Formula; Symmetry; System; Functional; Remark; Result
CuAlTiS4; Imma; -; r²SCAN; -; "RMS atomic displacement (Cu, a axis, 298 K) 0.097 angstrom; √⟨u_b²⟩ of Cu at 298 K 0.098 angstrom; rms thermal displacement of Cu atoms parallel to c at 298 K 0.098 angstrom; RMS atomic displacement (Al, a axis, 298 K) 0.090 angstrom; √⟨u_b²⟩ of Al at 298 K 0.085 angstrom; rms thermal displacement of Al atoms parallel to c at 298 K 0.105 angstrom"
ScInSe3; Cmc21; -; r²SCAN; signs depend on the cell's orientation; "NLO coefficient d31 -19.7 pm/V; NLO coefficient d33 12.4 pm/V; NLO coefficient d32 -0.16 pm/V"
CaAl2Sb2O7; R32; mobile holes (h⁺); r2SCAN+SOC; -; "Seebeck coefficient at 600 K and a carrier concentration of 1e+18 cm⁻³ 731 μV/K; Seebeck coefficient at 600 K and a carrier concentration of 1e+19 cm⁻³ 533 μV/K; Seebeck coefficient at 600 K and a carrier concentration of 1e+20 cm⁻³ 338 μV/K; Seebeck coefficient at 600 K and a carrier concentration of 1e+21 cm⁻³ 166 μV/K"
ScSeS; P-1; -; r²SCAN; -; "shortest Se–Se distance 2.39 angstrom; minimum Sc–S interatomic distance 2.52 angstrom"
monazite-type CaSeO4; P21/c; -; r²SCAN; -; "RMS atomic displacement (Ca, a axis, 298 K) 0.101 angstrom; √⟨u_b²⟩ of Ca at 298 K 0.095 angstrom; rms thermal displacement of Ca atoms parallel to c at 298 K 0.097 angstrom; RMS atomic displacement (Se, a axis, 298 K) 0.077 angstrom; √⟨u_b²⟩ of Se at 298 K 0.081 angstrom; rms thermal displacement of Se atoms parallel to c at 298 K 0.079 angstrom"
AuAl5S8; F-43m; -; r²SCAN; -; "single-axis rms displacement u_rms (Au, 298 K) 0.129 angstrom; single-axis rms displacement u_rms (Al, 298 K) 0.091 angstrom; single-axis rms displacement u_rms (S, 298 K) 0.084 angstrom"
SrYF5; C2/c; -; r²SCAN; -; enthalpy of formation -4.39 eV atom⁻¹
BaLa2O4; Pnma; -; r²SCAN; -; cv at 298 K 0.324 J/g·K
C4H14F5InN2; Ibam; conduction-band electrons; HSE06+SOC; -; "Seebeck coefficient at 600 K and a carrier concentration of 1e+18 cm⁻³ -638 μV/K; Seebeck coefficient at 600 K and a carrier concentration of 1e+19 cm⁻³ -440 μV/K; Seebeck coefficient at 600 K and a carrier concentration of 1e+20 cm⁻³ -246 μV/K; Seebeck coefficient at 600 K and a carrier concentration of 1e+21 cm⁻³ -80 μV/K"
NaCl3; Pnma; conduction-band electrons; r2SCAN+SOC; -; "Seebeck coefficient at 600 K and a carrier concentration of 1e+18 cm⁻³ -797 μV/K; Seebeck coefficient at 600 K and a carrier concentration of 1e+19 cm⁻³ -599 μV/K; Seebeck coefficient at 600 K and a carrier concentration of 1e+20 cm⁻³ -401 μV/K; Seebeck coefficient at 600 K and a carrier concentration of 1e+21 cm⁻³ -202 μV/K"
K2Sn2O3; I213; -; r²SCAN; -; "maximum longitudinal piezoelectric coefficient e33* 0.05 C/m²; piezoelectric coefficient d33 maximized over crystal orientation 1.1 pC/N; largest shear piezoelectric strain coefficient 2.0 pC/N; magnitude of the hydrostatic piezoelectric coefficient dh 0.0 pC/N; maximum longitudinal piezoelectric voltage coefficient 14.4 mV m/N; maximum thickness-mode electromechanical coupling coefficient k_t² 0.1 %"
BaIn2Te4; I422; -; r2SCAN+rVV10 and r2SCAN; -; "square of the largest thickness-shear coupling factor k 0.2 %; maximum e31,f of a clamped film 0.12 C/m²; max. energy harvesting FoM 0.16 GPa"
KHC4O4Cl2; P1; -; r²SCAN; -; "powder d_eff 0.31 pm/V; maximum SHG coefficient d for parallel pump and harmonic polarizations 0.60 pm/V; Miller coefficient 0.067 pm/V"
KGaH4; Pnma; mobile holes (h⁺); HSE06+SOC; -; "Seebeck coefficient at 600 K and a carrier concentration of 1e+18 cm⁻³ 762 μV/K; Seebeck coefficient at 600 K and a carrier concentration of 1e+19 cm⁻³ 564 μV/K; Seebeck coefficient at 600 K and a carrier concentration of 1e+20 cm⁻³ 367 μV/K; Seebeck coefficient at 600 K and a carrier concentration of 1e+21 cm⁻³ 179 μV/K"
K4PbF6; R-3c; -; r²SCAN; -; "frequency of the most intense Raman mode 365 cm⁻¹; area percentage of the strongest Raman peak 25; Raman efficiency (strongest line) 8.9 ×10⁻⁹ per cm per sr; total Raman scattering efficiency 35 ×10⁻⁹ per cm per sr; average electronic dielectric constant 2.20"
SrGa2Se2S2; Cccm; -; r2SCAN+rVV10 and r2SCAN; -; "frequency of the most intense Raman mode 259 cm⁻¹; area percentage of the strongest Raman peak 36; Raman efficiency (strongest line) 1500 ×10⁻⁹ per cm per sr; total Raman scattering efficiency 4300 ×10⁻⁹ per cm per sr; average electronic dielectric constant 5.32"
Ba2N; R-3m; -; r2SCAN+rVV10; -; minimum Ba–N interatomic distance 2.74 angstrom
Ca2TaWN5; Cmc21; temperature: 600 K; r²SCAN; -; "cutoff frequency for 50% of the phonon heat transport in 100 nm grains 87 cm⁻¹; cutoff frequency for 90% of the phonon heat transport in 100 nm grains 296 cm⁻¹"
ScSnF7; P21/c; -; r²SCAN; -; "single-axis rms displacement u_rms (Sc, 0 K) 0.041 angstrom; single-axis rms displacement u_rms (Sn, 0 K) 0.032 angstrom; single-axis rms displacement u_rms (F, 0 K) 0.064 angstrom"
NdOs4Sb12; Im-3; -; r²SCAN; has imaginary modes; "wavenumber of the most imaginary phonon mode -23 cm⁻¹; upper limit of the phonon spectrum 221 cm⁻¹"
Sr2Fe2OSe2F2; I4/mmm; temperature: 300 K; r²SCAN; -; "lattice thermal conductivity (kL) 3.8 W/(m·K); kL (no isotope scattering) 3.8 W/(m·K); lattice contribution to the thermal conductivity with 100 nm grains 3.1 W/(m·K); phonon thermal diffusivity Dph 1.7 mm²/s; isochoric heat capacity per unit volume 2.22 MJ/(m³ K); heat-capacity-weighted mean anharmonic linewidth relative to frequency (%) 2.3"
Al2MoO6; P42/mnm; -; r2SCAN+SOC; The undoped crystal's own electrons and holes change the coefficient by 10 μV/K or more up to 10¹⁸ per cm³ at 900 K, and the second set's often at heavier doping and lower temperature too. Those values hang on the gap, and on giving electrons and holes the same relaxation time. r2SCAN usually makes a gap too narrow. HSE06 gives these bands a gap of 2.21 eV; "intrinsic thermopower at 600 K -180 μV/K; intrinsic thermopower at 900 K -84 μV/K"
Y3MnGaS7; P63; temperature: 600 K; r²SCAN; -; "lattice thermal conductivity (kL) 1.1 W/(m·K); kL (no isotope scattering) 1.1 W/(m·K); lattice contribution to the thermal conductivity with 100 nm grains 0.95 W/(m·K); phonon thermal diffusivity Dph 0.56 mm²/s; isochoric heat capacity per unit volume 1.94 MJ/(m³ K); heat-capacity-weighted mean anharmonic linewidth relative to frequency (%) 5.2"
BaGaON; Pca21; -; r²SCAN; without LO-TO splitting; highest-frequency Γ mode without LO–TO splitting 743 cm⁻¹